DFT results

According to RPBE, Ru(Al) in Al₃Zr (zirconium trialuminide) (space group I4/mmm, No. 139) (the 4e Al site, D023 structure) (remark: not checked against measurements) has a formation energy relative to that of Ru's most stable site (extreme Al-rich limit, where a native defect costs no energy) of 1.79 eV, a formation energy relative to that of Ru's most stable site (extreme Zr-rich limit, where a native defect costs no energy) of 0.37 eV and a formation energy relative to that of Ru's most stable site (chemical potentials midway between their two extremes) of 0.37 eV. According to DFT (r2SCAN), Ru(Cu) in AlCu (space group C2/m, No. 12) (the 2a Cu site, cell with β = 125°) (remark: not checked against measurements) has a formation energy relative to that of Ru's most stable site (extreme Cu-rich limit, where a native defect costs no energy) of 0.49 eV, a formation energy relative to that of Ru's most stable site (extreme Al-rich limit, where a native defect costs no energy) of 0.49 eV and a formation energy relative to that of Ru's most stable site (chemical potentials midway between their two extremes) of 0.49 eV. At the DFT (PBEsol) level, Ru(Ti) in Al₃Ti (titanium trialuminide) (space group I4/mmm, No. 139) (D022 structure) (remark: not checked against measurements) shows a formation energy relative to that of Ru's most stable site (extreme Al-rich limit, where a native defect costs no energy) of 0.00 eV, a formation energy relative to that of Ru's most stable site (extreme Ti-rich limit, where a native defect costs no energy) of 0.10 eV and a formation energy relative to that of Ru's most stable site (chemical potentials midway between their two extremes) of 0.00 eV. At the DFT (r2SCAN) level, Ruᵢ in CoSi₂ (cobalt disilicide) (space group Fm-3m, No. 225) (remark: not checked against measurements) shows a formation energy relative to that of Ru's most stable site (extreme Co-rich limit, where a native defect costs no energy) of 0.00 eV, a formation energy relative to that of Ru's most stable site (extreme Si-rich limit, where a native defect costs no energy) of 0.44 eV and a formation energy relative to that of Ru's most stable site (chemical potentials midway between their two extremes) of 0.00 eV. At the DFT (PBEsol) level, Ruᵢ in Al₃Ni₂ (space group P-3m1, No. 164) (remark: not checked against measurements) shows a formation energy relative to that of Ru's most stable site (extreme Ni-rich limit, where a native defect costs no energy) of 0.00 eV, a formation energy relative to that of Ru's most stable site (extreme Al-rich limit, where a native defect costs no energy) of 0.15 eV and a formation energy relative to that of Ru's most stable site (chemical potentials midway between their two extremes) of 0.00 eV.